First-principles data

## InGa$_5$As$_6$ (P3m1), Ge$_{Ga}$ defect (site 2 of 5), substituted fraction x = 1/20
GGA-PBEsol results
remark: doubtful
total magnetic moment per cell: 0.333 μB
max. atomic spin moment m$_s$: 0.039 μB

## Fe$_3$Co$_2$ (R$\bar{3}$m)
GGA-PBE results
net spin moment: 2.25 μB per atom

## WNi (P4/mmm), V$_{Ni}^{0}$ defect, supercell of 32 atoms, under tungsten-rich conditions
rev-vdW-DF2 results
remark: doubtful: it includes the strain energy of another functional's geometry
defect formation enthalpy ΔH$_f$: 2.45 eV

## ZrPt$_2$Se$_6$ (P$\bar{3}$m1), P$_{Se}$ defect (site 2 of 3), substituted fraction x = 1/24
rev-vdW-DF2 results
substitution energy E$_{sub}$: 0.55 eV